First-principles data

* W2Se3Te (P3m1, trigonal): rev-vdW-DF2 hole mass (harmonic mean over directions) 1.048 m_e
* CaSrS2O8 (R-3, rhombohedral), +0.8% axial strain in the [0001] direction: MVS hole mass (harmonic mean over directions) 2.816 m_e
* Ge2PbCl7F (Cm, monoclinic): r2SCAN+rVV10 hole mass (harmonic mean over directions) 1.784 m_e
* MgBeGe2P4 (I-4, tetragonal): PBEsol hole mass (harmonic mean over directions) 0.286 m_e
* Nb3TeCl7 (P3m1, trigonal): rev-vdW-DF2 (remark: doubtful) hole mass (harmonic mean over directions) 4.419 m_e
* C5H4N2S2 (P21/m, monoclinic): r2SCAN+D3(BJ)-ATM (remark: doubtful) hole mass (harmonic mean over directions) 3.550 m_e
* C3HClTe3 (P21/c, monoclinic), at 4 GPa: rVV10 (remark: doubtful) hole mass (harmonic mean over directions) 1.139 m_e
* C10H6Te2 (P-1, triclinic): rVV10 (remark: doubtful: the cell isn't fully relaxed) hole mass (harmonic mean over directions) 1.509 m_e
* MgCd3Se4 (R3m, rhombohedral): BEEF-vdW hole mass (harmonic mean over directions) 0.251 m_e
* PbCuInS3 (Ama2, orthorhombic): r2SCAN hole mass (harmonic mean over directions) 1.454 m_e
* ZnCs2Si (Cmcm, orthorhombic): PBEsol hole mass (harmonic mean over directions) 0.462 m_e
* K2O8IBr (I-4m2, tetragonal): PBEsol hole mass (harmonic mean over directions) 3.379 m_e
* InCu2TlCl6 (R-3, rhombohedral): r2SCAN (remark: doubtful) hole mass (harmonic mean over directions) 5.302 m_e
* NbBi3O7 (C2221, orthorhombic): mBEEF (remark: doubtful) hole mass (harmonic mean over directions) 1.317 m_e
* Bi2Ba2O7 (C2/m, monoclinic), -2.4% equibiaxial strain in (010): r2SCAN (remark: doubtful) hole mass (harmonic mean over directions) 2.047 m_e
* Ti3SnO8 (P2), +1.5% uniaxial strain along [100]: GFN1-xTB (tight binding) hole mass (harmonic mean over directions) 1.241 m_e, energy relative to the unstrained cell 1.325 meV/atom, uniaxial stress, positive in tension 3.002 GPa